Calculated properties

r2SCAN+rVV10 gives the band of the Si-O stretch of OH bonded to Hf and Si (mixed with the torsion of OH bonded to Si; 2 modes per cell) at the reacting site before the step Hf-O-H* + InMe3 → Hf-O-InMe2* + CH4 (earlier: HfCl4 binds at O-H and loses Cl as HCl, then H2O replaces the grafted group's Cl with OH, releasing HCl (three times)) on α-cristobalite SiO2(101) with 4.9 single silanols per nm² (1.6 nm² cell) (remark: not checked against measurements) an infrared intensity (per cell, field normal to the surface) of 35 km/mol.
hybrid DFT (HSE06) gives a V_O–NH complex near the m-HfO₂(001)/a-SiO₂ interface (a-SiO₂ side of interface 1, d = 2.0 Å) (remark: one site in one model) a net spin moment (charge state 0) of 0.00 μB.
r2SCAN+rVV10 gives a surface Mo atom (bonded to 10 Mo, and to N of the adsorbate; 0.1 Å above the adsorbate-free surface's top heavy atom) beside intact adsorbed (3-aminopropyl)triethoxysilane on clean Mo(110) (surface coverage 0.65 nm⁻²) a shortest bond length Mo-Mo of 2.72 Å, a longest bond length Mo-Mo of 3.16 Å and a bond length Mo-N (to the adsorbate) of 2.30 Å.
optB88-vdW//rev-vdW-DF2 predicts that the reaction Ru(C6H6)(tmm)* → Ru(CH2C(CH)CH2)(C6H6)* + H* on Ru(0001) precovered with 7.5 NH per nm² (1.59 nm² cell, tmm: trimethylenemethane) (remark: the same calculation in rev-vdW-DF2 missed its lab check on clean surfaces' barriers; the layer has a lower arrangement that the search missed; any barrier to entering the layer is left out) has an energy of the transition state relative to the gas-phase reactant of -0.05 eV.
transition-state theory on PBEsol gives Ag₁ on 3% biaxially strained (tensile) graphene (remark: the same calculation in r2SCAN+rVV10 missed its lab check on barriers; the prefactor is assumed, and may be tenfold off; only a scale, as the barrier is under 3 kT) a rate per path of hopping in the easiest direction (25 °C) of 3.6e+12 s⁻¹, a rate per path of hopping in the easiest direction (100 °C) of 5e+12 s⁻¹, a rate per path of hopping in the easiest direction (250 °C) of 8e+12 s⁻¹ and a rate per path of hopping in the easiest direction (400 °C) of 1.1e+13 s⁻¹.
hybrid DFT (HSE06) predicts that the vacancy-Sc pair (Vac_C–Sc_Si) in 4H-silicon carbide (4H polytype, charge -2, spin 1/2, on the hexagonal site of C and the quasi-cubic site of Si, about Cs symmetry, nucleus: Si with 3 C at 1.90 to 1.95 Å, 2.73 Å from the atom with the most spin, mean of 2 alike) (remark: the isotropic part lacks core polarization) has an isotropic ²⁹Si hyperfine coupling a of -273 MHz and an axial ²⁹Si hyperfine coupling b (A∥ = a + 2b) of -25.9 MHz.
a mean-field microkinetic model on RPBE//rev-vdW-DF2 (worse than guessing on published processes) predicts that Ni(CO)₄/SiH₃Cl thermal ALD of NiSi on Ni/Si-terminated NiSi(010), cell axes ordered b < a < c (doses: 10 Pa for 2 s then 100 Pa for 10 s, with 5 s purges) (remark: this model missed its lab check; growth from the precursor alone may be false; the model has no sink for the precursor's carbon, so any that stays limits growth; saturation is unsure, as dense layers rebuild the surface; unlimited, CVD-like growth from an endless supply of gas, off the film's composition) has a net Ni growth per cycle (300 °C) of 0.16 atoms/nm², a net Si growth per cycle (300 °C) of 0.33 atoms/nm², a net Ni growth per cycle (400 °C) of 0.22 atoms/nm² and a net Si growth per cycle (400 °C) of 0.44 atoms/nm².
r2SCAN+rVV10 predicts that a Br atom (bonded to Al of the surface) of reacted HBr (split into Br (on Al) and H (on O)) on clean a-Al₂O₃ slab (surface coverage 0.90 nm⁻²) (remark: one small patch, and a learned potential made the glass; other products may be lower) has a bond length Br-Al (to the surface) of 2.28 Å and a height above the adsorbate-free surface's top heavy atom of 2.0 Å.
rev-vdW-DF2 gives the band of the antisymmetric Si-H stretch of SiH3 bonded to Si (one mode per cell) at the reacting site after the step Si2H6(g) → Si2H5* + H* (at two neighbouring top atoms (bare Si and bare Si)) on otherwise hydrogen-terminated Si(111) surface (simulation cell of 1.2 nm²) (remark: the product may have lower forms) a harmonic wavenumber of 2155 cm-1.
PBEsol ΔSCF on r2SCAN+rVV10 geometries gives a Hf atom (in Cl2HHfO; bonded to O and 2 Cl, and to 3 O of the surface) of the adsorbed product of the step O-HfCl3* + H2O → O-HfCl2(OH)* + HCl (earlier: HfCl4 binds at O-H and loses Cl as HCl) on hydroxylated monoclinic HfO2(001), with 7.6 bridging OH per nm² (coverage 0.95 per nm²) (remark: not checked against measurements; the product may have lower forms; less sure for a transition metal in a compound) a core-level Hf 4f7/2 binding-energy shift (relative to Hf bonded to 4 Cl in gaseous HfCl4) of -2.43 eV.
HISS predicts that the W-Sn pair (W_In–Sn_In) in monoclinic IGZO (InGaZnO₄) (P2/m) (cation-ordered, two In sites, one 6-fold O-coordinated at a mean 2.19 Å, the other 6-fold O-coordinated at a mean 2.19 Å, total moment 1 μB (charge +3) and 2 μB (charge +2), metastable at charge +3) (remark: the pair isn't bound at some charges; such barriers missed their lab check, and real ones can be far lower) has a Marcus capture barrier (electron capture at charge +3) of 0.02 eV and a Marcus capture barrier (hole capture at charge +2) of 0.50 eV.
r2SCAN with semicore states predicts that an In atom (bonded to 5 O at 2.06 to 2.30 Å) in amorphous In-Zn oxide (In:Zn = 1:2) (defect-free, quenched sample 4) (remark: such values missed their lab check, which had only other elements; a learned potential made the glass) has a quadrupole coupling C_Q of ¹¹⁵In of 182 MHz.
HSE06 ΔSCF on r2SCAN+rVV10 geometries gives a C atom (in C6H16HfN2; bonded to 2 H, N and C; one of 2 alike) of the adsorbed product of the step O-H* + O-Hf(NEtMe)3* → (O)2Hf(NEtMe)2* + HNEtMe (earlier: Hf(NEtMe)4 binds at O-H and loses NEtMe as HNEtMe) on OH-terminated m-ZrO₂(1̄11) (4.5 bridging OH nm⁻²) (surface coverage 0.75 nm⁻²) (remark: not checked against measurements; the product may have lower forms) a core-level C 1s binding-energy shift (relative to C bonded to 2 H, N and C in gaseous Hf(NEtMe)4) of -0.80 eV.
hybrid DFT (HSE06) gives a Mn-for-Al substitution (Mn_Al) in wurtzite aluminum nitride (P6₃mc) (charge +1, spin 3/2, about Cs symmetry, nucleus: Al with 4 N at 1.87 to 1.93 Å, 3.15 Å from the atom with the most spin, mean of 2 alike) a quadrupole coupling eQVzz/h of ²⁷Al of 4.40 MHz, a field-gradient asymmetry η of 0.56, a net spin on the atom (in its Voronoi cell) of 0.009 electrons, a net s spin on the atom (in its PAW sphere) of 0.003 electrons and a net p spin on the atom (in its PAW sphere) of 0.004 electrons.
DFT (PBEsol) gives Li diffusion along the coincidence-site-lattice interface between Rh(111) and Al-terminated α-Al₂O₃(0001) (3:1 coincidence cell, rotation angle 30°, Al₂O₃ strained by -2.2% and -2.2%) (remark: the same calculation in r2SCAN missed its lab check; an idealized interface; the cell's two interfaces act on each other across the thin layer) a migration barrier of the pair of substitutional Li and a vacancy on Rh sites (along [-101]) of 1.71 eV, a migration barrier of the pair of substitutional Li and a vacancy on Rh sites (along [1-21]) of 1.71 eV, a migration barrier of the Li interstitial or interstitialcy (along [-101]) of 1.15 eV and a migration barrier of the Li interstitial or interstitialcy (along [1-21]) of 1.15 eV.
harmonic transition-state theory on r2SCAN+rVV10//rev-vdW-DF2 gives the reaction Rh(acac)3* → Rh(CH₃C(O)CHC(CH₂)O)(acac)2* + H* on Rh(211) predosed with 1.1 acac per nm² (1.78 nm² cell, acac: acetylacetonate) (remark: the same calculation in rev-vdW-DF2 missed its lab check on clean surfaces' barriers; the barrier may be too high, as the path starts above the reactants' lowest state; any barrier to entering the layer is left out; the slab's lower magnetic state isn't used; may be too fast, as any rise to the separated fragments isn't counted) a log10 of the reaction probability per collision from the gas (300 °C, if the layer doesn't block it) of 0.0.
PBE0-D3(BJ)//ωB97X-D3(BJ) predicts that the gas-phase ion-pair formation e⁻ + LaCl2(NMe2) → LaCl2⁻ + NMe2⁺ (rearranged) + e⁻ (remark: not checked against measurements) has a thermochemical threshold energy at 0 K of 8.37 eV.
DFT (r2SCAN) gives interstitial Mn (Mnᵢ) in CuAu-I GaAlAs₂ (alloy with an ordered atomic arrangement) (remark: a lower state may be missing) a unpaired electrons (charge +2) of 5, a unpaired electrons (charge +1) of 4, a unpaired electrons (charge 0) of 3, a local moment on the Mn atom (charge +2, in its PAW sphere) of 4.08 μB, a local moment on the Mn atom (charge +1, in its PAW sphere) of 3.71 μB and a local moment on the Mn atom (charge 0, in its PAW sphere) of 3.14 μB.
transition-state theory on PBEsol gives one adsorbed Ti atom on an Zr(0001) substrate (remark: the same calculation in r2SCAN+rVV10 missed its lab check on barriers; only a scale, as the barrier is under 3 kT) a rate per path of hopping in the easiest direction (25 °C) of 1.8e+11 s⁻¹, a rate per path of hopping in the easiest direction (100 °C) of 2.7e+11 s⁻¹, a rate per path of hopping in the easiest direction (250 °C) of 4.5e+11 s⁻¹ and a rate per path of hopping in the easiest direction (400 °C) of 5.9e+11 s⁻¹.
harmonic transition-state theory on RPBE//rev-vdW-DF2 predicts that HCOOH(ads) → CHOH(ads) + O(ads) on acetylacetonate-covered Ir(211) (1.6 ligands/nm²) (1.82 nm² cell, acac: acetylacetonate) (remark: the layer rearranges into a lower form than its reference; the layer has a lower arrangement that the search missed; counts from the reactant's rearranged layer; the top may be too high, as its layer is in a higher form than the reactant's; the search may have missed a lower arrangement of the layer) has a log10 of the forward rate constant in s⁻¹ (200 °C) of 3.4, a log10 of the forward rate constant in s⁻¹ (300 °C) of 4.8 and a log10 of the forward rate constant in s⁻¹ (400 °C) of 5.8.
hybrid DFT (HSE06) gives a Re-for-Al substitution (Re_Al) in cubic Ga₃AlP₄ (P4̄3m) (alloy with an ordered atomic arrangement) a distance from the Re atom to its nearest neighbour, P (charge +2) of 2.30 Å, a displacement of the Re atom from the lattice site (charge +2) of 0.02 Å, a distance from the Re atom to its nearest neighbour, P (charge +1) of 2.30 Å, a displacement of the Re atom from the lattice site (charge +1) of 0.01 Å, a distance from the Re atom to its nearest neighbour, P (charge 0) of 2.29 Å and a displacement of the Re atom from the lattice site (charge 0) of 0.01 Å.
PW6B95-D3(BJ)//ωB97X-D3(BJ) gives the reactant complex of the gas-phase insertion BBr3 + GeH2 → BBr2GeH2Br (singlet) (remark: not checked against measurements) an enthalpy at 298 K relative to the separated reactants of -103.7 kJ/mol.
HISS predicts that an O vacancy with added NH near the interface of HfO2/SiO2 on Si(001) (model 2) (0.0 Å deep in Si, interface 1, top SiO₂/Si(001) interface) (remark: one site in one model; not checked against measurements) has a binding energy (positive if bound) relative to a free NH radical (charge 0 before and after) of 5.70 eV, a binding energy (positive if bound) relative to a free NH radical (Fermi level at the VBM of Si) of 5.70 eV, a binding energy (positive if bound) relative to a free NH radical (Fermi level at mid-gap of Si) of 5.70 eV and a binding energy (positive if bound) relative to a free NH radical (Fermi level at the CBM of Si) of 5.70 eV.
hybrid DFT (HSE06) predicts that the S-Li pair (S_O–Li_Zn) in wurtzite zinc oxide (P6₃mc) (charge 0, spin 1/2, about Cs symmetry, nucleus: O with 1 Li at 1.87 Å and 3 Zn at 1.94 to 1.95 Å, 3.19 Å from the atom with the most spin, mean of 2 alike) (remark: this charge is never the stable one) has a principal ¹⁷O hyperfine value (smallest in size) of -1.21 MHz, a principal ¹⁷O hyperfine value (middle in size) of -1.28 MHz, a principal ¹⁷O hyperfine value (largest in size) of -26.6 MHz and a core-polarization part of the isotropic ¹⁷O hyperfine coupling of 7.20 MHz.